## beta-Li$_{3}$TaO$_{4}$
r²SCAN results
hole effective mass at 29° from the c* axis: 3.6 m_e
effective mass of holes at 29° to the a-axis: 4.7 m_e
b-axis hole effective mass: 5.9 m_e

## B1 Mg1 Pt1 Rh2 in P4/mmm
r²SCAN results
volume-specific absorption cross-section σ$_{abs}$/V of a small sphere in H₂O (400–700 nm): 14 μm²/μm³
volume-specific absorption cross-section σ$_{abs}$/V of a small sphere in H₂O (700–1350 nm): 3.5 μm²/μm³

## Zr2NiAl in P-1
r²SCAN results
interband ε$_{2}$ at 3 eV: 15
interband ε$_{2}$ at 5 eV: 7.3

## S2 Sc3 Se2 in C2/m
r²SCAN results
elastic constant C$_{44}$: 43.5 GPa
elastic constant C$_{55}$: 42.7 GPa
elastic constant C$_{66}$: 55.3 GPa
elastic constant C$_{15}$: 7.7 GPa
elastic constant C$_{25}$: -5.6 GPa
elastic constant C$_{35}$: 17.6 GPa